DFT results

At the r2SCAN level, GeB4O7 [Pmn21, No. 31] (temp. 600 K) shows a κ_L ∥ a (within one 100 nm grain) of 4.4 W/(m K), a lattice contribution to the thermal conductivity along b within one grain of size 100 nm of 6.0 W/(m K) and a κ_L along c in a single 100 nm grain of 5.7 W/(m K). At the r2SCAN level, Mo3Al8 [C2/m] shows a mean phonon frequency of 274 cm⁻¹, a Debye temperature from the first moment of the phonon density of states of 525 K, a maximum phonon gap of 0 cm⁻¹, a vibrational energy at 0 K of 50.9 meV atom⁻¹ and a specific heat at constant volume at 298 K of 0.467 J/g·K. According to r2SCAN, Sr2LaCu2GaO7 [Ima2, No. 46] (remark: without LO-TO splitting) has a highest-frequency Γ mode without LO–TO splitting of 684 cm⁻¹. At the r2SCAN level, zincblende aluminum nitride shows a pressure derivative of the highest mode frequency of 4.5 cm-1/GPa, a Grüneisen parameter of the highest-frequency mode of 1.43, a minimum mode Grüneisen parameter for frequencies at or above 50 cm-1 of 1.43 and an elastic bulk modulus of 211 GPa. When AlN (wurtzite, P63mc) is measured, the bulk modulus is 210 GPa (derived from measured elastic constants).